First-principles data

| Formula | Space group | Functional | Average volume per atom [Å3/atom] |
|---|---|---|---|
| Sn2In2Ag3 | C2/m | PBEsol | 22.4 |